DFT results

bare TiSi2 (001) substrate (C54 phase), surface Si atom (bonded to 4 Ti and 3 Si, and to N of the adsorbate; 0.1 Å below the adsorbate-free surface's top heavy atom) beside intact adsorbed NH, surface coverage 0.64 nm⁻²; r2SCAN+rVV10 (remark: the thin slab distorts; the surface is metastable, as it has a lower form); length of the shortest silicon–titanium bond 2.51 Å; longest Si-Ti bond distance 2.92 Å; shortest Si–Si bond length 2.58 Å; longest Si–Si bond length 2.60 Å; surface–adsorbate Si–N bond length 1.83 Å